Computed values

Bi2AsP5S12 (space group Pm) by PET-MAD-S 1.6+D3(BJ) (machine-learned potential) (remark: doubtful: the cell and its end members may not have kept one structure) => BiAs3S6–BiP3S6 mixing energy (P21/m endmembers as reference) 3.384 meV per atom